r2SCAN on r2SCAN+rVV10 geometries predicts that a surface Rh atom (bonded to 9 Rh, and to Co of the adsorbate; level with the adsorbate-free surface's top heavy atom) beside the adsorbed product of the step CoCp(CO)2 → Co(C5H5)(CO)* + CO* on bare Rh(111) (coverage 1.01 per nm²) (remark: the product may have lower forms) has a Bader atomic charge q(Rh) in the electronic ground state of -0.09 e and a final-state partial charge on Rh from Bader analysis, including the charge of the core hole of -0.21 e.